Computed values

silicon monoselenide (SiSe) (space group P2₁/c) by DFT (r2SCAN) -> magnetization M 0.0 μB/atom
CaLa₃Fe₄O₁₂ (space group Pm) by DFT (r2SCAN) -> magnetization M 0.0 μB/atom
RbPrTe₄ (space group P4/nbm) by DFT (r2SCAN) (remark: 4f moments left out) -> magnetization M 0.0 μB/atom
Zr₇WN₈ (space group Fm3̄m) by r2SCAN+rVV10 -> magnetization M 0.0 μB/atom
TiW₁₇Se₃₆ (space group P6̄m2) by HSE06+D3 (remark: the magnetic order is undecided) -> magnetization M 0.0 μB/atom
mullite-type YMn₂O₅ by r2SCAN+U -> magnetization M 0.0 μB/atom
ScAlN2 (space group Pmc21) by hybrid DFT (HSE06) -> magnetization M 0.0 μB/atom
HfNiAu (space group I4mm) by DFT (r2SCAN) -> magnetization M 0.0 μB/atom
Ba₄AgAuO₆ (space group Cmcm) by DFT (r2SCAN) -> magnetization M 0.0 μB/atom
Ba₂₄Bi₁₅TaO₆₄ (space group R3m) by DFT (r2SCAN) -> magnetization M 0.0 μB/atom
Sr₂GaSe₄ (space group P2₁/c) by r2SCAN+rVV10 -> magnetization M 0.0 μB/atom
K₂BaSnTe₄ (space group I4̄2m) by hybrid DFT (HSE06) -> magnetization M 0.0 μB/atom
GdPdCu₄ (space group F4̄3m) by DFT (r2SCAN) -> magnetization M 1.3 μB/atom
NFO (NiFe₂O₄) (space group P4₁22) by r2SCAN+U+rVV10 -> magnetization M 0.3 μB/atom; vs expt.: NiFe2O4 (spinel, Fd-3m): saturation moment per atom = 0.314 μB
CdP2 (space group Pna21) by HSE06+D3 -> magnetization M 0.0 μB/atom
ordered InSe₀.₅S₀.₅ (space group P3m1) by rev-vdW-DF2 -> magnetization M 0.0 μB/atom
Y₇Sn₃C₂ (space group I4/mmm) by r2SCAN+rVV10 -> magnetization M 0.0 μB/atom
Cu3Ga2(SeO3)6 (space group P21/c) by DFT (r2SCAN) -> magnetization M 0.0 μB/atom
Ga₃₅CrN₃₆ (space group Cm) by DFT (r2SCAN) (remark: the magnetic order is undecided) -> magnetization M 0.0 μB/atom
Mg₂CdZnS₄ (space group Pmn2₁) by DFT (r2SCAN) -> magnetization M 0.0 μB/atom
Cs₃TiTe₃ (space group C2/m) by r2SCAN+rVV10 -> magnetization M 0.0 μB/atom
PdRh₂Nb₄Te₁₂ (space group C2/m) by r2SCAN+rVV10 -> magnetization M 0.0 μB/atom
Hf₂ReAg (space group Fm3̄m) by DFT (r2SCAN) -> magnetization M 0.0 μB/atom
KAu₆In₄ (space group P6̄m2) by r2SCAN+rVV10 -> magnetization M 0.0 μB/atom